First-principles data

[DFT-r2SCAN] Sc2Zn2Al (P4/mbm): formation energy = -0.43 eV/atom
[PET-OMat-S (machine-learned potential)] Mo8Rh4AlNi3 (I4/mmm, tetragonal): formation energy = -0.09 eV/atom
[DFT-r2SCAN] PrNiGe2 (Cmcm, orthorhombic) (remark: doubtful: it includes the strain energy of another functional's geometry): formation energy = -0.83 eV/atom
[DFT-HSE06] BaCaAl4O8 (Pm, monoclinic): formation energy = -3.10 eV/atom
[DFT-PBEsol] SrPtIn (P213): formation energy = -0.64 eV/atom
[TM] Au4Zn (R-3m) (remark: doubtful: it includes the strain energy of another functional's geometry): formation energy = -0.05 eV/atom
[SOGGA] Au12Ge (Im-3) (remark: doubtful: it includes the strain energy of another functional's geometry): formation energy = 0.08 eV/atom
[r2SCAN+D3(BJ)] HfZrTaS6 (P312, trigonal), two-dimensional structure, layer number N = 1: formation energy = -1.56 eV/atom
[DFT-r2SCAN] Sc5HfZn6 (Cmmm, orthorhombic): formation energy = -0.38 eV/atom
[r2SCAN+SOC] Hf2Zr2NbN5 (I4mm, tetragonal) (remark: doubtful: it includes the strain energy of another functional's geometry): formation energy = -1.76 eV/atom
[DFT-r2SCAN] SrAuBi (F-43m, cubic): formation energy = -0.80 eV/atom
[rev-vdW-DF2] BaAu5 (P6/mmm, hexagonal) (remark: doubtful: it includes the strain energy of another functional's geometry): formation energy = -0.32 eV/atom
[r2SCAN+rVV10] FeCu2Al4 (I4/mmm, tetragonal) (remark: doubtful: it includes the strain energy of another functional's geometry): formation energy = -0.17 eV/atom
[DFT-PBEsol] V4MoIr5 (P4/mmm, tetragonal): formation energy = -0.47 eV/atom
[SevenNet-0 (machine-learned potential)] WSSe (Pnma, orthorhombic) (remark: doubtful: it includes the strain energy of another functional's geometry): formation energy = -0.74 eV/atom
[DFT-HSE06] Mg3Y2Cu (P63/mmc, hexagonal) (remark: doubtful: it includes the strain energy of another functional's geometry): formation energy = -0.08 eV/atom